| formula | space group | case | method | result |
|---|---|---|---|---|
| ZrSnSSe3 | #6 | 2D sheet, 1-layer | rev-vdW-DF2 | formation enthalpy -0.8 eV/atom |
| CaScAu4Al2 | R-3m | neutral Au vacancy (10-fold site), 32-atom cell | DFT-r2SCAN | DOS within ~0.4 eV of E_F 0.390 states/eV per atom |
| In3NP2 | #156 | - | DFT-r2SCAN | unit-cell parameter a 3.965 Å; c-axis lattice parameter 19.52 Å |
| PdNiF6 (11-20) | #148 | 4.9-Å-thick slab | PBEsol+U | total magnetic moment per atom 0.2 μB/atom |